Calculated properties

r2SCAN+rVV10 gives CaCoP in P4/nmm a bulk modulus B of 40 GPa.